DFT results

According to harmonic transition-state theory on rev-vdW-DF2, HI* decomposition to H* + I* on Si-terminated ZrSi2(021) (axis convention c < a < b) (remark: this method missed its lab check on barriers; the saddle is mainly another motion than the bond's breaking) has a log10 of the forward rate constant in s⁻¹ (200 °C) of 11.6, a log10 of the forward rate constant in s⁻¹ (300 °C) of 11.9, a log10 of the forward rate constant in s⁻¹ (400 °C) of 12.1, a log10 of the backward rate constant in s⁻¹ (300 °C, per site at unit coverages) of -4.6 and a log10 of the reaction probability per collision from the gas (300 °C) of 0.0. According to HISS, a substitutional H on an O site in amorphous indium antimony oxide (In/Sb = 5/1) (remark: a learned potential made the glass; not checked against measurements; some of its traps are shallow in r2SCAN, and may ionise in a larger cell) has a standard deviation over sites of the transition level (+1/-1) of 0.14 eV and a standard deviation over sites of the transition level (+1/-1, after any downhill hop at each charge) of 0.14 eV. According to r²SCAN on PBEsol geometries, randomly placed Mo atoms on Ni sites in NiAl in Pm-3m (6.1 defects per 100 lattice sites, i.e. 12% of the Ni sublattice) has a density of states at the Fermi level of 0.44 states/(eV atom). According to r²SCAN on HSE06 geometries, Hf on Al's site next to Li on Al's site in wurtzite AlN in P63mc (charge 0, spin 1/2, about C1 symmetry, nucleus: N with 4 Al at 1.88 to 1.90 Å, 2.89 Å from the atom with the most spin) has a quadrupole coupling eQVzz/h of ¹⁴N of 0.17 MHz and a net spin on the atom (in its Voronoi cell) of 0.054 electrons. According to r²SCAN+rVV10, a shorted metal-ferroelectric-metal structure of Pca2_1 Hf0.5Zr0.5O2(001) with Au(111) as top and bottom electrodes (8 cation planes thick, ordered alloy, fcc Au strained to fit the film, abrupt single-domain model, polarization counted from cubic fluorite, polarized from bottom to top, with one O moved from the film's outermost layer into the electrode at the top interface, one per 79 Å², neutral cell, planes counted from the interface that the polarization points away from) (remark: not checked against measurements; an electrode reconstructed; the defect may be spread over several sites) has an out-of-plane polar cation-anion offset in cation plane 2 of 0.35 Å, an out-of-plane polar cation-anion offset in cation plane 3 of 0.27 Å, an out-of-plane polar cation-anion offset in cation plane 4 of 0.28 Å, an out-of-plane polar cation-anion offset in cation plane 5 of 0.29 Å, an out-of-plane polar cation-anion offset in cation plane 6 of 0.30 Å and an out-of-plane polar cation-anion offset in cation plane 7 of 0.31 Å. At the rev-vdW-DF2 level, the band of the antisymmetric C-H stretch of CH3 bonded to Si (6 modes per cell) at the reacting site after the step O-H* + SiMe3(NMe2) → O-SiMe3* + HNMe2 on GaAs(110), with one OH on each top Ga and one H on each top As (1.4 nm² cell) (remark: the product may have lower forms) shows a mean length of the stretching bonds of 1.104 Å. At the r²SCAN+rVV10 level, the reaction In-O-H* + Sn(NMe2)4 → In-O-Sn(NMe2)3* + HNMe2 (next cycle's ligand exchange; following O-H* + InMe3 → O-InMe2* + CH4 and then O-InMe2* + H2O → O-InMe(OH)* + CH4 and then O-InMe(OH)* + H2O → O-In(OH)2* + CH4; the grafted In is bonded to one O and one OH of the surface) on α-cristobalite SiO2(101) with 4.9 single silanols per nm² (1.63 nm² cell) (remark: not checked against measurements; the starting surface has a lower form) shows an adsorption energy before reaction (negative if bound) of -2.29 eV, a reaction energy (from the separated reactants to the separated products) of -1.52 eV, a reaction energy (from the separated reactants to the separated products, at the best site found) of -1.58 eV, a reaction energy (from the separated reactants to the adsorbed products, before desorption) of -2.32 eV and a desorption energy of the gaseous product of 0.79 eV. At the collision-limit rate theory on ωB97M-V//ωB97X-D3(BJ) level, the gas-phase ligand exchange Ti(CH3)Cl3 + AlI3 → Ti(CH3)Cl2I + AlClI2 (remark: not checked against measurements; no saddle was found, and the real rate may be far lower) shows a log10 of an upper bound on the reaction probability per collision (100 °C, high-pressure limit) of -0.2, a log10 of an upper bound on the reaction probability per collision (200 °C, high-pressure limit) of -0.2, a log10 of an upper bound on the reaction probability per collision (300 °C, high-pressure limit) of -0.1 and a log10 of an upper bound on the reaction probability per collision (400 °C, high-pressure limit) of -0.1. According to PW6B95-D3(BJ)//ωB97X-D3(BJ), the gas-phase abstraction Ru(CH3)Cp(CO)2 + NH2 → Ru(CH2)Cp(CO)2 + NH3 (remark: the same calculation in ωB97M-V missed its lab check on activation energies) has an activation enthalpy at 298 K (from separated reactants, doublet path) of 8.9 kJ/mol. At the ωB97M-V//ωB97X-D3(BJ) level, the gas-phase ligand exchange Ru(acac)3 + BH3 → RuH(acac)2 + BH2OC(CH3)(CHC(CH3)(O)) (acac: acetylacetonate) shows a Eckart tunneling factor at the highest transition state (100 °C) of 1, a Eckart tunneling factor at the highest transition state (200 °C) of 1, a Eckart tunneling factor at the highest transition state (300 °C) of 1 and a Eckart tunneling factor at the highest transition state (400 °C) of 1. At the PW6B95-D3(BJ)//ωB97X-D3(BJ) level, the gas-phase abstraction NbH3Cp2 + CH3 → NbH2Cp2 + CH4 (remark: the same calculation in ωB97M-V missed its lab check on activation energies) shows an activation enthalpy at 298 K (from separated reactants, doublet path) of -0.4 kJ/mol. At the PBEsol on r²SCAN+rVV10 geometries level, a free-standing (001) film of 6 cation layers cut from monoclinic (P21/c) HfO2 (2×1 cell, bare, doped with 1 Mg for Hf and 1 O vacancy per 53 Å² cell, dopants in the outermost cation layer) (remark: the same calculation in r2SCAN+rVV10 missed its lab check) shows a segregation energy from the film's middle (negative if favorable) of -2.104 eV per Mg. According to hybrid DFT (HSE06), the vacancy-magnesium pair (V(N)–Mg(B)) in h-BN in P63/mmc (at the measured lattice, charge +1, spin 1/2, about Cs symmetry, nucleus: B with 3 N at 1.42 to 1.44 Å, 1.42 Å from the atom with the most spin, mean of 2 alike) (remark: in a test radical the isotropic part was over 25% off the all-electron value) has a principal ¹¹B hyperfine value (smallest in size) of -6.34 MHz, a principal ¹¹B hyperfine value (middle in size) of -12.7 MHz, a principal ¹¹B hyperfine value (largest in size) of -15.0 MHz and a core-polarization part of the isotropic ¹¹B hyperfine coupling of 0.67 MHz. At the HISS level, an O vacancy with added 2 F near the interface of SiO2 on the polar faces of 4H-SiC (d = 0.7 Å into a-SiO2 from interface 2, 4H-SiC(000-1) C face / a-SiO2) (remark: one site in one model; the defect moves or rebonds away from this site; its depth differs with its charge; not checked against measurements) shows a binding energy (positive if bound) relative to 2 free F atoms (charge -2 before and after) of 10.78 eV. At the DD-r²SCAN level, Ti on Mg's site in MgO in Fm-3m (net spin 0 μB at charge +2 and 1 μB at charge +1) (remark: such values missed their lab check) shows a relaxation energy (charge +2, from the geometry of charge +1) of 1.38 eV, a Huang Rhys factor (charge +2, from the geometry of charge +1) of 17, an effective phonon energy (charge +2, along the +2/+1 configuration coordinate) of 79 meV, a relaxation energy (charge +1, from the geometry of charge +2) of 1.42 eV, a Huang Rhys factor (charge +1, from the geometry of charge +2) of 18 and an effective phonon energy (charge +1, along the +2/+1 configuration coordinate) of 76 meV. At the RPBE-D3//r²SCAN+rVV10 level, EtOH adsorbed on Si(111), with one OH on each top Si atom (coverage 0.87 per nm², intact) (remark: not checked against measurements; an idealized termination) shows an adsorption energy (negative if bound) of -0.75 eV. At the DFT (LDA) level, Ge-substituted Zn0.67Mg0.33O in the rocksalt structure (cation-site occupancy: 4.17% Ge, 4.17% compensating vacancies) (relaxed lattice parameters and positions (zero stress), one Zn28Mg16Ge2O48 SQS, no configurational averaging) (remark: not checked against measurements) shows a lattice constant a of 4.191 Å. According to r²SCAN + Landauer transport, the [1-100] symmetric tilt grain boundary with boundary plane (22-43) in hcp Zr (remark: this method missed its lab check; may depend on the cell's size) has a specific resistance of 2.51 fΩ m², a mean electron reflection probability of 55.8 % and a Landauer conductance per area of 0.2221 ×10¹⁵ S/m². At the r²SCAN+rVV10//rev-vdW-DF2 level, the ALD surface step MoOF4* + Al* → MoOF3* + AlF* on Mo(110) with 14.3 nm⁻² of preadsorbed Al (in-plane cell area 1.12 nm²) (remark: the same calculation in rev-vdW-DF2 missed its lab check on clean surfaces' barriers; an adsorbed state may be short-lived; it may split as it lands; the saddle has no imaginary mode on a rigid slab) shows an activation barrier from the separately adsorbed reactants of 1.03 eV. According to optB88-vdW//rev-vdW-DF2, the AlI3 adsorbate on the Al3Sc(111) slab with mixed Al–Sc termination and a pre-existing adlayer of 4.3 N(CH3)2 units per nm² (in-plane cell area 1.16 nm²) (remark: the same calculation in rev-vdW-DF2 missed its lab check on clean surfaces; an adsorbed state may be short-lived) has an adsorption energy (negative if bound) of -0.94 eV. According to DFT (r2SCAN), the hydrogen-arsenic pair (H(i)–As(B)) in cubic BAs in F-43m (charge 0, C3v symmetry, local vibrational mode: the 2nd highest of 2, a bend or wag of H across its bond to As, 2-fold degenerate) has a share of the mode's kinetic energy (on the defect's H) of 0.99. At the transition-state theory on r²SCAN+rVV10 level, the reaction La-O + H2 → La-H + H-O of one molecule with one La-O bond in La2Si2O7 with an amorphous structure (one typical site with d(La–O) = 2.43 Å, CN(attacked La) = 8 O, CN(leaving O) = 1 Si + 2 La, angles at O = 108° and 157° to this bond) (remark: not checked against measurements; a learned potential made the glass; other bonds change too; may be several orders of magnitude too high; the search is unsure in glasses with a metal; rough, as the saddle's unstable mode wasn't resolved; the attacked bond doesn't fully break; no tunnelling or back reaction) shows a log10 of the rate per bond in s⁻¹ (in equilibrium with the gas at 1 bar, 25 °C) of -24.7. At the HISS level, a regular Si-O bond near the interface of amorphous Al2O3 on amorphous SiO2 (0.4 Å into the amorphous Al2O3 from interface 1, total charge 0, reaction: Si-O + HF → Si-F + H-O) (remark: one path at one site in one model; an end point may not be fully relaxed; the path dips below its start; not checked against measurements) shows a forward barrier of 1.96 eV and a reaction energy (final less initial state) of 1.12 eV. According to PBEsol on rescaled r²SCAN geometries, a free-standing 5.38 nm thick (001) film of Al3Zr in I4/mmm (D0₂₃, 37 atomic layers, symmetric Al termination, cleaved 2.14 Å above the next Al–Zr plane) has a density of states at the Fermi level of 0.318 states/(eV atom).